First-principles data

crystal  functional  result
Si2CN4(100) grown on BaMg2Bi2(0001)  r2SCAN+rVV10 with HSE06 band edges  valence-band edge of Si2CN4 above that of BaMg2Bi2 -2.93 eV; conduction-band edge of Si2CN4 above that of BaMg2Bi2 2.27 eV
I-42d CuInSe2(110) on F-43m GaAs(110)  r2SCAN+rVV10  valence-band edge of CuInSe2 above that of GaAs 0.10 eV